Within r2SCAN+rVV10, initially bare Si0.5Ge0.5(100), with buckled dimers (p(2×2)), after adsorbing 8.2 Br per nm² (1.23 nm² cell) (remark: a rebuilt layer, which a real surface needn't reach; from a provisional projection; one random arrangement of the alloy) is found to have a mean ICOHP of the intact back bonds to Ge, Si before the modification (surface Si bonded to 1 Br of the added atoms) of -5.83 eV and a mean ICOHP of the intact back bonds to Ge, Si after the modification (surface Si bonded to 1 Br of the added atoms) of -5.38 eV.